First-principles data

LiH₄WNS₄ [#82] by LDA => heat of formation -0.67 eV atom⁻¹
Ga₂Te₅ (digallium pentatelluride) [#87] by r²SCAN => heat of formation -0.30 eV atom⁻¹
Mn3Sn2Al [Cmmm] by LDA (remark: not the ground state; doubtful: it includes the strain energy of another functional's geometry) => heat of formation 0.37 eV atom⁻¹
NbHfC [#69] by HSE => heat of formation -0.21 eV atom⁻¹
La2AlSi2 [Immm] by PET-MAD-S 1.6 (machine-learned potential) => heat of formation -0.73 eV atom⁻¹
Ti3HfCN3 [P4/mmm] by GGA-PBEsol => heat of formation -1.65 eV atom⁻¹
Rb2SrCd2S4 [C2/m] by GGA-PBEsol => heat of formation -1.20 eV atom⁻¹
Ni₆ScP₄ [#187] by GGA-PBEsol => heat of formation -0.78 eV atom⁻¹
L12 NiAu₃ [#221] by GGA-PBEsol => heat of formation 0.08 eV atom⁻¹
Al₃In₃NP₅ [#156] by HSE => heat of formation -0.38 eV atom⁻¹
ordered HgTe₀.₂₅Se₀.₇₅ [#6] by PET-OMat-S+D3(BJ) (machine-learned potential) => heat of formation -0.11 eV atom⁻¹
ScYCa₄Se₆ [#12] by LDA (remark: doubtful: it includes the strain energy of another functional's geometry) => heat of formation -1.97 eV atom⁻¹
CdAg₂SiTe₄ [#121] by HSE => heat of formation -0.28 eV atom⁻¹
Al₄Zn₃Ca [#123] by r²SCAN => heat of formation -0.20 eV atom⁻¹
AlPtCaLa [#160] by AM05 => heat of formation -0.59 eV atom⁻¹
PtRbH₂ [#63] by r²SCAN+D3(BJ) => heat of formation -0.33 eV atom⁻¹